First-principles data

ferric oxychloride (space group P2/c)
functional: DFT-PBEsol
largest spin moment on one atom: 3.576 μB

BiSbSeTe2, free-standing 2D crystal, -1% biaxial strain in its plane
functional: SCAN
ionization potential: 5.27 eV

AlInPAs (space group P3m1)
functional: PBE+D3
volume: 24.5 Å³ per atom

ordered InAs0.5Sb0.5 (space group P3m1), on the lattice of In2PSb
functional: PET-OMat-S (machine-learned potential)
elastic constant C44: 14.48 GPa